Computed values

We ran PET-MAD-S 1.6 (machine-learned potential) on Al₆GaBN₈ (F-43m) and found that its formation energy from the elements is -1.33 eV/atom.

We ran r2SCAN meta-GGA on Ba2NiAgN (P4/mmm) and found that its formation energy from the elements is -0.42 eV/atom.

We ran rVV10 on Sc₂PbS₄ (R-3m) and found that its formation energy from the elements is -1.60 eV/atom.

When KBC (P6₃/mmc) is calculated with TM (remark: doubtful: it includes the strain energy of another functional's geometry), the formation energy from the elements is 0.18 eV/atom.